Calculated properties

* Sb₂SeTe₂ [P-1], substitutional Cl on the Se site (6-fold site), 1 in 6: rVV10 unit-cell parameter a 4.348 Å, unit-cell parameter b 11.23 Å, c-axis length 11.41 Å, average of the 6 shortest interatomic distances from the doping site 3.193 Å, change in average atomic volume 0.641 %
* Al₃CoNiRu [P3m1]: r2SCAN meta-GGA unit-cell parameter a 4.088 Å, c-axis length 5.017 Å
* BC₁₅K₁₆ [P2]: HSE06 hybrid DFT unit-cell parameter a 9.094 Å, unit-cell parameter b 10.80 Å, c-axis length 9.111 Å
* WTi3O8 [P2/m]: r2SCAN meta-GGA unit-cell parameter a 4.673 Å, unit-cell parameter b 2.923 Å, c-axis length 9.342 Å